We ran rev-vdW-DF2//r2SCAN+rVV10 on the reaction Mo(PhEt)2 → C16H19Mo* + H* (by C-H scission, on the surface's metal atoms; Mo(PhEt)2 = bis(ethylbenzene)molybdenum) at a full inhibitor layer of pyridine (bound by pyridine → C5H4N* + ½ H2; 4.5 per nm²), less one molecule per cell, on clean TiN (100) facet (A = 1.78 nm² per cell) (remark: not checked against measurements; an unconfirmed saddle) and found that its activation barrier (from the adsorbed state) is 2.14 eV.
We ran r2SCAN on a Ga atom (bonded to 5 O; 3.73 Å from the defect) at an O vacancy (charge +2; the missing O was bonded to 3 In and 1 Zn; nearest metals In at 2.1 Å, Zn at 2.2 Å, In at 2.4 Å, In at 2.9 Å and Ga at 3.0 Å) in a-InGaZnO4 (remark: such values missed their lab check; a learned potential made the glass; the sign means little, as η is near 1) and found that its quadrupole coupling C_Q of ⁷¹Ga is -22.1 MHz and its field-gradient asymmetry η is 1.
We ran PBEsol at r2SCAN's lattice on Al on Si's site next to interstitial F in 4H-SiC in P63mc (4H polytype, charge 0, Cs symmetry, local vibrational mode: the highest of 4, mainly a stretch of C-F) (remark: may lie within the host's longitudinal optical band) and found that its harmonic wavenumber is 953 cm-1.
When Si-alloyed polar Pca2₁ HfO2 with Si on 6.25% of cation sites (biaxially strained (0%) (001) film, single Hf30Si2O64 SQS, coherent polarization reversal through the tetragonal structure) is calculated with r2SCAN+rVV10 (remark: this method missed its lab check; the tetragonal structure is distorted; real films switch at far lower fields), the intrinsic coercive field from the path's steepest slope (forward) is 11.3 MV/cm and the intrinsic coercive field from the path's steepest slope (backward) is 13.6 MV/cm.
When an added chlorine atom in amorphous Ru50Ta50 (averaged over structural models, excluding tunneling) is calculated with PBEsol + harmonic transition-state theory on rescaled r2SCAN geometries and vibrations (remark: not checked against measurements; a site's energy may be too low, if the glass itself settled; an unconverged hop may be higher; for H in metallic glasses such barriers are mostly above the measured ones; a learned potential made the glass; may be off by several orders of magnitude), the log10 of the diffusivity in m²/s (25 °C) is -42.7, the log10 of the diffusivity in m²/s (100 °C) is -35.5 and the log10 of the diffusivity in m²/s (400 °C) is -22.8.
When Zr-doped SrTiO3 perovskite (1 Zr replacing Ti per 4 f.u.) ((111) film at -2% biaxial strain, space group P1, pseudocubic axes a ≤ b ≤ c, single domain at 0 K and fixed strain) is calculated with PBEsol (remark: the same calculation in r2SCAN+rVV10 missed its lab check; for one orientation of the dopants; seems to include a switch that may be irreversible; the cell is polar, so this may be a frozen ferroelectric's response; r2SCAN+rVV10 missed a lab check of how strain shifts anatase's soft mode; omits the quantum motion that keeps real SrTiO3 non-polar), the polarization induced by 1 MV/cm (normal to the film, in the softer sense) is 18.75 μC/cm² and the energy density stored at 1 MV/cm (normal to the film, in the softer sense) is 4.91 J/cm³.
When the gas-phase dissociation SiMe3(OEt) → SiMe3 + OEt is calculated with r2SCAN-D4//ωB97X-D3(BJ) (remark: not checked against measurements; a structure keeps a stray imaginary mode), the bond dissociation energy at 0 K is 4.68 eV.
We ran r2SCAN-D4//PBE0-D3(BJ) on the gas-phase reaction InMe2(OMe) → InHMe2 + HCHO (remark: not checked against measurements; the saddle lies below the separated products) and found that its activation enthalpy at 298 K (one step) is 114.2 kJ/mol.
When one Pd atom on free-standing monolayer 1H-MoSe2 with a vacancy of one Mo and all its six Se neighbours (where it lands) is calculated with r2SCAN+rVV10 (remark: this method missed its lab check), the distance from the sheet's mid-plane is 0.08 Å.
When the dissociation step *CF3C(O)CCO → *CC(CF3)O + *CO on the (211) facet of Ir is calculated with r2SCAN+rVV10//rev-vdW-DF2 (remark: not checked against measurements), the reaction energy (each species adsorbed separately) is -1.40 eV.
We ran rev-vdW-DF2 on the RuH2(PF3)4* → RuH(PF3)4* + H* step on ruthenium/silicon-terminated CsCl-type RuSi(110) and found that its Ru-H distance in the transition state (breaking bond) is 2.68 Å, its magnitude of the transition state's imaginary frequency (rigid slab) is 142 cm-1, its net Bader charge on the adsorbate in the transition state is -0.18 e and its zero-point correction to the forward barrier is -0.02 eV.
We ran RPBE//r2SCAN+rVV10 on the etch step *NH + HBr(g) → Br (on 1 Si) + *NH-H (HBr splitting its H-Br bond; once the site has reacted with 1 HBr) on adsorbate-free β-Si3N4(0001) (simulation cell of 1.50 nm²) (remark: not checked against measurements; the surface is metastable, as it has a lower form) and found that its activation barrier (from the adsorbed state) is 0.10 eV, its transition-state energy (relative to the separated reactants) is -0.12 eV and its reverse barrier is 1.15 eV.
We ran detailed balance with unit sticking on r2SCAN+rVV10//rev-vdW-DF2 on Al(N(CH3)2)2I adsorbed on Al-terminated γ-TiAl(110) (remark: the same calculation in rev-vdW-DF2 missed its lab check on binding energies; the slab's lower magnetic state isn't used) and found that its log10 of the desorption rate constant in s⁻¹ (200 °C) is -12.0, its log10 of the desorption rate constant in s⁻¹ (300 °C) is -6.4 and its log10 of the desorption rate constant in s⁻¹ (400 °C) is -2.5.
When N on O's site in amorphous In2O3 (at an O site originally bonded to In at 2.06 Å, In at 2.08 Å, In at 2.19 Å, In at 2.24 Å, Fermi level at the conduction band minimum, against ½N2 and ½O2) is calculated with DD-PBE0 (remark: a learned potential made the glass; not checked against measurements, and a related check on crystals missed; one site in one model), the formation energy (charge +1) is 5.79 eV and the formation energy (charge -1) is 4.18 eV.
When C_i at the asymmetric Σ17 61.9° (1 -5 5)/(-7 -1 1) GB in fluorite CoSi2 (MLFF-screened site, rank 76 out of 107 counting from the most stable, areal solute concentration 0.99 atoms/nm²) is calculated with RPBE (remark: not checked against measurements; may depend on the cell's size), the segregation energy from its most stable site in bulk CoSi2 (negative if bound) is 0.67 eV.
When a C atom (in C8H20MoN3; bonded to 3 H and C; one of 6 alike) of the adsorbed product of the step O-Mo(NtBu)2(NMe2)* + NH3 → O-Mo(NtBu)2(NH2)* + HNMe2 (earlier: Mo(NtBu)2(NMe2)2 binds at O-H and loses NMe2 as HNMe2) on SiO2(101) (α-cristobalite, single SiOH: 4.9 nm⁻²) (surface coverage 0.61 nm⁻²) is calculated with r2SCAN on r2SCAN+rVV10 geometries (remark: the product may have lower forms), the Bader charge of C (ground state) is -0.03 e, the Bader charge of C (with the core hole, counting its charge) is -1.10 e, the adsorbate's gain of Bader electrons with the core hole (which overstates the charge transfer) is 0.08 and the range of the initial-state C 1s shifts over the like atoms (highest less lowest) is 0.30 eV.
We ran optB88-vdW//r2SCAN+rVV10 on pyridine adsorbed on w-CoO(0001) with a bridging OH density of 5.7 × 10¹⁴ cm⁻² (Co native oxide model) (A = 1.40 nm² per cell) (remark: not checked against measurements; includes a rearrangement of the surface; this method nearly closes the oxide's gap) and found that its molecular adsorption energy (negative if bound) is -1.20 eV.
When surface decomposition of CHOH* to COH* + H* on the Al termination of Al3Ti(110) is calculated with harmonic transition-state theory on optB88-vdW//rev-vdW-DF2 (remark: the same calculation in rev-vdW-DF2 missed its lab check on barriers), the log10 of the forward rate constant in s⁻¹ (200 °C) is 8.5, the log10 of the forward rate constant in s⁻¹ (300 °C) is 9.3, the log10 of the forward rate constant in s⁻¹ (400 °C) is 9.9 and the log10 of the backward rate constant in s⁻¹ (300 °C, per site at unit coverages) is 9.9.
When the gas-phase dissociative electron attachment e⁻ + BCl3(OMe2) → BCl3⁻ + Me2O is calculated with PBE0-D3(BJ)//ωB97X-D3(BJ) (remark: not checked against measurements), the thermochemical threshold energy at 0 K is -0.11 eV.
We ran LAK on r2SCAN geometries on an O atom (neighbours Zn at 1.95 Å (which has 4 O), In at 2.17 Å (5 O), In at 2.23 Å (6 O), In at 2.23 Å (4 O); 3.13 Å from the defect) at an O vacancy holding one H (charge 0; as H on metal; the missing O was bonded to 2 In and 1 Zn; nearest metals Zn at 1.8 Å, In at 2.1 Å, In at 2.4 Å, Zn at 2.9 Å and Ga at 3.6 Å) in amorphous multicomponent oxide with In, Ga and Zn cations in a mole ratio of 2:1:2 (remark: not checked against measurements; a learned potential made the glass; this form is never the stable one in HSE06) and found that its isotropic ¹⁷O hyperfine coupling is -46.3 MHz, its principal ¹⁷O hyperfine value (smallest in size) is -35.0 MHz, its principal ¹⁷O hyperfine value (middle in size) is -35.1 MHz and its principal ¹⁷O hyperfine value (largest in size) is -68.7 MHz.
When the aqueous cleavage of the Si-O bond of Si(OH)3-OSi(OH)3 (a cluster model of SiO2) by water (2 further explicit waters, in pure water, associative path) is calculated with r2SCAN-D4/SMD//B3LYP-D4 (remark: this method missed its lab check), the Gibbs energy barrier at 25 °C (largest rise from the reactants or any minimum reached first) is 82.5 kJ/mol and the log10 of the Eyring rate per bond in s⁻¹ (25 °C, in pure water) is -1.7.
When the reaction Co(Cp)* + H* → Co* + CpH* on Co(0001) is calculated with RPBE//rev-vdW-DF2 (remark: this method puts whole depositions too far uphill), the reaction energy (each species adsorbed separately) is 1.20 eV.
When the initial uptake of bis(ethylbenzene)molybdenum after the inhibitor butanal (100 Pa; a full layer wherever it stays) on pristine TiN(100) against an amorphous Al2O3 surface carrying 7.2 OH groups per nm² (precursor pressure at the surface 10 Pa) is calculated with transition-state theory on r2SCAN+rVV10 (no better than guessing on published processes) (remark: this method missed its lab check on sticking probabilities; first steps on ideal surfaces, not a film's selectivity; one patch of a glass that a learned potential made; the slab has a lower form; this approach missed its lab check on selectivity; uptake on Al2O3 is rough; uptake on TiN(100) is rough), the log10 of the uptake rate on TiN(100) over that on Al2O3 (150 °C) is -43.8.
When OCHNCHCO adsorbed on Cu(111) is calculated with RPBE//rev-vdW-DF2 (remark: the same calculation in rev-vdW-DF2 missed its lab check), the formation energy (against H2O(g), CH4(g), NH3(g) and H2(g)) is 7.51 eV.
We ran LDA on wurtzite AlN with 16.7% Mg and 16.7% Si on the cation sublattice ((0001) epitaxial film, -2% biaxial strain, alloy modeled by one Al32Mg8Si8N48 SQS) (remark: not checked against measurements) and found that its longitudinal sound speed along c at open circuit is 11.02 km/s.
We ran r2SCAN on As substituting for Si at the (101) twin boundary in C54 TiSi2 (one solute atom per 0.80 nm², with a the shortest axis and c the longest) (remark: not checked against measurements) and found that its segregation energy from a substitutional site in bulk TiSi2 (negative if bound) (most stable site) is 0.19 eV.
When the surface reaction Me-amd(ads) + HCOOH(ads) → HMe-amd(ads) + HCOO(ads) on Ni(111) (HMe-amd: N,N'-dimethylacetamidine, Me-amd: N,N'-dimethylacetamidinate) is calculated with rev-vdW-DF2 (remark: this method missed its lab check), the activation barrier from the separately adsorbed reactants is 0.34 eV.
We ran PBEsol + Boltzmann transport with a constant mean free path on AlNiZr in P-62m, hexagonal (r2SCAN lattice parameters and atomic positions) (remark: the same calculation in r2SCAN missed its lab check; so anisotropic that a polycrystal's value can lie far from the mean) and found that its apparent carrier density from the size of the mean Hall coefficient at 295 K is 0.367 ×10²² cm⁻³.
When TlMg2Li in Fm-3m, cubic (r2SCAN lattice parameters and atomic positions) is calculated with r2SCAN + Boltzmann transport with a constant mean free path (remark: not checked against measurements; the lattice has imaginary phonons at 295 K in one or more functionals), the transverse orbital magnetoresistance Δρ/ρ (averaged over three axes, with field times mean free path at 100 T nm) is 2.6 %, the transverse orbital magnetoresistance Δρ/ρ (averaged over three axes, with field times mean free path at 1000 T nm) is 79 %, the longitudinal orbital magnetoresistance Δρ/ρ (averaged over three axes, with field times mean free path at 100 T nm) is 1.7 % and the longitudinal orbital magnetoresistance Δρ/ρ (averaged over three axes, with field times mean free path at 1000 T nm) is 34 %.
When substitutional phosphorus on the silicon site in titanium monosilicide (TiSi) in Pnma, orthorhombic is calculated with r2SCAN (remark: not checked against measurements), the formation energy relative to that of P's most stable site (extreme Ti-rich limit, where a native defect costs no energy) is 0.00 eV, the formation energy relative to that of P's most stable site (extreme Si-rich limit, where a native defect costs no energy) is 0.03 eV and the formation energy relative to that of P's most stable site (chemical potentials midway between their two extremes) is 0.00 eV.
When a phosphorus interstitial in rutile magnesium fluoride is calculated with DD-RSH-CAM, the distance from the P atom to its nearest neighbour, Mg (charge -3) is 2.37 Å.
We ran scalar-relativistic MP2 on a pair of neutral Mn and Hf atoms in vacuum (lowest electronic state found, head-on collision, vs. center-of-mass energy) (remark: not checked against measurements) and found that its distance of closest approach (at 300 eV) is 0.832 Å.